## the gas-phase dissociative electron attachment e⁻ + HfCl4(CO) → HfCl3(CO) + Cl⁻
CCSD(T)//ωB97X-D3(BJ) results
remark: not checked against measurements
minimum energy thermochemically required for the reaction at 0 K: 1.26 eV

## gas-phase ion-pair formation e⁻ + CoCp(CO)(thf) → Co(CO)(thf)⁺ + Cp⁻ + e⁻, thf: tetrahydrofuran
PBE0-D3(BJ)//ωB97X-D3(BJ) results
remark: not checked against measurements; the double hybrid and the other functionals disagree; a ground state's spin is unsure
minimum energy thermochemically required for the reaction at 0 K: 6.84 eV

## gas-phase dissociative ionization e⁻ + Ni(OH)(hfac) → Ni(hfac) + OH⁺ + 2 e⁻, hfac: hexafluoroacetylacetonato
B2GP-PLYP-D3(BJ)//ωB97X-D3(BJ) results
remark: not checked against measurements
minimum energy thermochemically required for the reaction at 0 K: 15.81 eV

## gas-phase dissociative ionization e⁻ + CuCl(py) → Cu(py) + Cl⁺ + 2 e⁻, py: pyridine
CCSD(T)//ωB97X-D3(BJ) results
remark: not checked against measurements
minimum energy thermochemically required for the reaction at 0 K: 18.03 eV